Calculated properties

| compound | symmetry | system | functional | result |
|---|---|---|---|---|
| Ti6Ir7Al16 | Fm-3m, No. 225 | neutral Ti vacancy (V_Ti), 29 atoms/cell | HSE | N(E) within ~0.4 eV of EF 0.367 states/eV per atom |
| BaPt4In6 | I-42m | (001) surface, 10.0 Å film | r²SCAN | average nearest-neighbor distance ⟨dNN⟩ 2.727 Å; slab thickness between the outermost nuclei 9.196 Å; minimum distance between any two atoms 2.605 Å |